GGA-PBEsol predicts that the band of the Si-O stretch of OH bonded to Si (mixed with the motion of the slab's own bonds; bend of OH bonded to Si; the higher in wavenumber of 2 such; 6 modes per cell) at the reacting site after the step O-H* + MoOCl4 → O-MoOCl3* + HCl on hydroxylated α-cristobalite SiO2(101) (single silanols, 4.9 OH/nm²) (computational cell 1.6 nm² in area) (remark: such values missed their lab check in r2SCAN+rVV10; the product may have lower forms) has a harmonic wavenumber (intensity-weighted mean) of 957 cm-1.